Crystal, Space group, System, Theory, Remark, Result
the gas-phase dissociation MoCp(NO) → MoCp + NO, -, -, r²SCAN-D4//ωB97X-D3(BJ), not checked against measurements; a ground state's spin is unsure, bond dissociation energy (BDE) at 0 K 3.77 eV
monoclinic Ga2O3, -, "Fe at an interstitial site, q = +1, spin state 2S = 3", r2SCAN, -, distance between Fe and its nearest O neighbour 1.81 Å; Fe–O distance (2nd to 3rd nearest O atoms) 2.00 Å; distance between Fe and its nearest Ga neighbour 2.33 Å
bare NiAl(110) surface, -, "Cl atom (in CH3Cl2Si; bonded to Si; one of 2 alike) of reacted SiMeCl3 (split into CH3Cl2Si (on Ni) and Cl (on Al and Ni)), θ = 1.08 nm⁻²", RPBE ΔSCF on r²SCAN+rVV10 geometries, "its lab check passed, but had no case like this; other products may be lower", BE(Cl 2p3/2) relative to the Fermi edge with single-line experimental calibration 199.17 eV
"methylated amorphous SiO2 (a model of SiOCH), with 2.8 Si-CH3 and 1.4 OH per nm²", -, "reaction OH* + ethanedithiol → C2H5S2* + H2O (ethanedithiol = 1,2-ethanedithiol), 1.45 nm² cell", r²SCAN+rVV10, not checked against measurements; one patch of a glass that a learned potential made; the slab may have a lower form, ΔE_rxn (separated reactants → adsorbed products) -0.02 eV; E(separated products) − E(separated reactants) 0.28 eV; desorption energy E_des of the gas-phase product 0.30 eV
CoSn-type NiIn, -, -, r2SCAN, not checked against measurements, electron-phonon coupling parameter 0.182; electron–phonon transport coupling parameter λ_tr for current along a 0.201; transport electron-phonon coupling constant λ_tr along c 0.192; ω_log 15.3 meV
amorphous In-Ga-Zn oxide (In:Ga:Zn = 2:1:2), -, "O atom (neighbours Ga at 1.84 Å (which has 4 O), Ga at 1.90 Å (5 O), Zn at 1.96 Å (5 O)), defect-free, quenched sample 3", r²SCAN ΔSCF, not checked against measurements; a learned potential made the glass, core-electron binding energy shift ΔCEBE of O 1s from the O mean in the defect-free film -0.16 eV
4H-SiC, P63mc, "interstitial Si, 4H polytype, charge +2, atom: C with 5 Si at 1.86 to 2.05 Å, 1.9 Å from the defect", PBEsol ΔSCF on r²SCAN geometries, such values missed their lab check, ΔE_B(C 1s) relative to the same site in the perfect lattice 1.89 eV; C 1s BE shift referenced to the mean over C sites in the pristine host 1.87 eV
splitting of SiH2N(CH3)2* into co-products N(CH3)2* and SiH2* on the (110) face of molybdenum, -, -, harmonic transition-state theory on rev-vdW-DF2, this method missed its lab check on barriers, "200 °C forward rate constant, log10(k/s⁻¹) 9.2; 300 °C forward rate constant, log10(k/s⁻¹) 10.0; 400 °C forward rate constant, log10(k/s⁻¹) 10.5; log10 of the reverse reaction rate per site in s⁻¹ at unit coverages and 300 °C 5.9"
gas-phase reaction HfCl3(OEt) → HfCl2(OEt) + Cl, -, -, CCSD(T)//PBE0-D3(BJ), not checked against measurements, bond dissociation energy at 298 K (as an enthalpy) 508.7 kJ/mol
"SiFCH3/RhSi(011) (MnP-type, Si-terminated, axes b < a < c)", -, -, rev-vdW-DF2, -, nearest-neighbour Si_ads–Rh_surf distance 2.34 Å; C–H bond distance in the adsorbate 1.10 Å; C–Si bond distance in the adsorbate 1.87 Å; Si–F bond distance in the adsorbate 1.63 Å
fourth transition state in the aqueous cleavage of the Si-N bond of Si(NH2)3-NHSiH3 (a cluster model of silicon nitride) by water, -, "3 further explicit waters, in pure water, associative path; at this point: Si-N breaks", ωB97M-V/SMD//B3LYP-D4, -, Wiberg index of the scissile Si–N bond to the leaving group 0.17; IAO atomic charge at the Si centre 1.74 e; IAO charge on the leaving N -0.98 e
Si, -, "complex formed by Fe at an interstitial site and H at an interstitial site, spin magnetic moments of 2 and 3 μB in charge states +1 and 0, respectively, metastable in charge state 0", r2SCAN, -, total mass-weighted distortion ΔQ (+1/0) 2.27 amu^½ Å; ΔR_max between charge states +1 and 0 0.71 Å
"hydroxylated monoclinic HfO2(-111), with 2.3 terminal OH and 2.3 bridging OH per nm²", -, "N atom (in C10H31N5Ta; bonded to 2 C and Ta; one of 4 alike) of reacted Ta(NMe2)5 (turned into C10H31N5Ta (with H from the slab, on Hf and O)), coverage 0.76 per nm²", r²SCAN ΔSCF on r²SCAN+rVV10 geometries, "its lab check passed, but had no case like this; other products may be lower", nitrogen 1s ionisation energy referred to the adsorbate-free surface's vacuum level after calibration against a single measured line 402.31 eV
Br substituting for Se in free-standing monolayer 1T-PtSe2, -, -, rev-vdW-DF2, not checked against measurements, formation enthalpy of the neutral defect relative to solid Br and solid Se 0.78 eV
a-In-Zn-O (cation ratio In:Zn = 1:3), -, "O atom (of a hydroxyl; neighbours Zn at 1.96 Å (which has 4 O), Zn at 2.10 Å (5 O), Zn at 2.13 Å (4 O); H at 0.981 Å; 0.98 Å from the defect) at interstitial H (charge +1; as a hydroxyl; nearest metals Zn at 2.5 Å, Zn at 2.5 Å, Zn at 2.6 Å, Zn at 2.6 Å and Zn at 2.6 Å)", HSE06 on r²SCAN geometries, such values missed their lab check; a learned potential made the glass; includes a lasting rearrangement of the glass, electric quadrupole coupling constant C_Q of the O-17 nucleus -5.95 MHz; quadrupolar asymmetry parameter η_Q 0.38
"MeCHO adsorbed on Ru(0001), with a quarter layer of O in hcp hollows (2×2)", -, "coverage 0.99 per nm², intact", r²SCAN+rVV10, -, "shortest interfacial O-Ru bond, adsorbate O to substrate Ru 2.13 Å; largest-magnitude change in C-O bond length on adsorption (signed) 0.025 Å; largest change in C–C bond distance upon adsorption -0.019 Å; largest-magnitude change in C-H bond length on adsorption (signed) -0.011 Å"